crystal; space group; functional; avg. NN distance at the C site (4 neighbors) [Å]
CSi3; Cm; DFT (r2SCAN); 1.961
CSi2; C2/m; DFT (r2SCAN); 1.854